Calculated properties

| crystal | symmetry | method | result |
|---|---|---|---|
| La2Pd3Al5 | Ibam | r2SCAN meta-GGA | imaginary part of the interband dielectric function at 0.5 eV 83; imaginary part of the interband dielectric function at 0.75 eV 61; imaginary part of the interband dielectric function at 1 eV 41; imaginary part of the interband dielectric function at 1.25 eV 26; imaginary part of the interband dielectric function at 1.5 eV 21; imaginary part of the interband dielectric function at 2 eV 14 |
| BaW4O12 | Im-3m, #229 | r²SCAN+U | imaginary part of the interband dielectric function at 0.5 eV 13; imaginary part of the interband dielectric function at 0.75 eV 2.9; imaginary part of the interband dielectric function at 1 eV 0.93; imaginary part of the interband dielectric function at 1.25 eV 0.37; imaginary part of the interband dielectric function at 1.5 eV 0.17; imaginary part of the interband dielectric function at 2 eV 0.05 |
| HfPd6Sn | P4/mmm, #123 | r2SCAN meta-GGA | imaginary part of the interband dielectric function at 0.5 eV 11; imaginary part of the interband dielectric function at 0.75 eV 13; imaginary part of the interband dielectric function at 1 eV 31; imaginary part of the interband dielectric function at 1.25 eV 48; imaginary part of the interband dielectric function at 1.5 eV 39; imaginary part of the interband dielectric function at 2 eV 27 |
| NbRhZn | Imm2 | r2SCAN meta-GGA | imaginary part of the interband dielectric function at 3 eV 20; imaginary part of the interband dielectric function at 5 eV 11 |
| TiNiIrZn | I-4m2, #119 | r2SCAN meta-GGA | imaginary part of the interband dielectric function at 3 eV 18; imaginary part of the interband dielectric function at 5 eV 8.2 |
| Au6Zn2Ga | C2/m | r2SCAN meta-GGA | imaginary part of the interband dielectric function at 0.5 eV 121; imaginary part of the interband dielectric function at 0.75 eV 66; imaginary part of the interband dielectric function at 1 eV 39; imaginary part of the interband dielectric function at 1.25 eV 23; imaginary part of the interband dielectric function at 1.5 eV 15; imaginary part of the interband dielectric function at 2 eV 11 |
| Ta4CN | C2/m, #12 | r2SCAN meta-GGA | imaginary part of the interband dielectric function at 0.5 eV 26; imaginary part of the interband dielectric function at 0.75 eV 24; imaginary part of the interband dielectric function at 1 eV 24; imaginary part of the interband dielectric function at 1.25 eV 19; imaginary part of the interband dielectric function at 1.5 eV 20; imaginary part of the interband dielectric function at 2 eV 20 |
| Sc2GaSi | Amm2 | r2SCAN meta-GGA | imaginary part of the interband dielectric function at 0.5 eV 30; imaginary part of the interband dielectric function at 0.75 eV 32; imaginary part of the interband dielectric function at 1 eV 19; imaginary part of the interband dielectric function at 1.25 eV 11; imaginary part of the interband dielectric function at 1.5 eV 15; imaginary part of the interband dielectric function at 2 eV 13 |
| YbRhIn5 | P4/mmm, #123 | r2SCAN meta-GGA | imaginary part of the interband dielectric function at 0.5 eV 60; imaginary part of the interband dielectric function at 0.75 eV 41; imaginary part of the interband dielectric function at 1 eV 34; imaginary part of the interband dielectric function at 1.25 eV 34; imaginary part of the interband dielectric function at 1.5 eV 31; imaginary part of the interband dielectric function at 2 eV 26 |
| Zr4AgAuC2 | Amm2, #38 | r2SCAN meta-GGA | imaginary part of the interband dielectric function at 3 eV 11; imaginary part of the interband dielectric function at 5 eV 9.2 |
| LaMg3Pd | P21/m, #11 | r2SCAN meta-GGA | imaginary part of the interband dielectric function at 3 eV 7.8; imaginary part of the interband dielectric function at 5 eV 4.0 |
| TaFeRuIr | Pmmm, #47 | r2SCAN meta-GGA | imaginary part of the interband dielectric function at 0.5 eV 61; imaginary part of the interband dielectric function at 0.75 eV 55; imaginary part of the interband dielectric function at 1 eV 42; imaginary part of the interband dielectric function at 1.25 eV 34; imaginary part of the interband dielectric function at 1.5 eV 26; imaginary part of the interband dielectric function at 2 eV 25 |